Simulation summary

## Pca2_1 Hf₀.₅Zr₀.₅O₂ (111) slab in vacuum (6 cation layers), polar axis c, Hf and Zr in alternate planes, with 1 × (OH⁻ added on the positive face and H⁺ added on the negative face), doped with 1 Ti for Hf per 45 Å² cell, dopants in the middle layers
r2SCAN on r2SCAN+rVV10 geometries results
remark: not checked against measurements
solution energy (taking up rutile TiO2 and giving off monoclinic HfO2): 0.394 eV per Ti

## a free-standing (-111) film of 6 cation layers cut from monoclinic (P21/c) HfO2, with 2 H2O taken up on each face, doped with 1 Ti for Hf per 44 Å² cell, dopants in the second cation layer
one-shot HSE06 on r2SCAN+rVV10 orbitals and geometries results
remark: not checked against measurements
solution energy (taking up rutile TiO2 and giving off monoclinic HfO2): 0.384 eV per Ti

## antipolar o-ZrO₂ (001) film (Pbca, freestanding, 6 cation layers thick), indexed on a 10.1 × 5.3 × 5.1 Å cell, clean surfaces, 1 Ti substituting for Zr per 53 Å² cell, dopants in the central layers
one-shot HSE06 on r2SCAN+rVV10 orbitals and geometries results
remark: not checked against measurements
solution energy (taking up rutile TiO2 and giving off monoclinic ZrO2): 0.595 eV per Ti